First-principles data

At the RPBE//r2SCAN+rVV10 level, the reaction Si* + F* + H2(g) → SiH* + HF(g) at a top Si atom (originally bonded to 3 O and 1 F) on α-cristobalite SiO2(101) with 4.9 F per nm² (1.63 nm² cell) (remark: not checked against measurements) shows a reaction energy for uptake of the ligand of 1.16 eV.

According to r²SCAN, a free-standing 0.68 nm thick (110) film of WSi2 (I4/mmm) (3 atomic layers, with 5.6 N atoms/nm² adsorbed in an ordered layer on the top face, 300 K, current along [1-1-1], by projection on atomic spheres) has a relative contribution of adsorbed nitrogen to the ballistic conductance of 4.7 %, a proportion of the total ballistic conductance G<sub>bal</sub> on the W and Si atoms of plane 1 from the top of 33.4 %, a proportion of the total ballistic conductance G<sub>bal</sub> on the W and Si atoms of plane 2 from the top of 22.3 % and a proportion of the total ballistic conductance G<sub>bal</sub> on the W and Si atoms of plane 3 from the top of 39.6 %.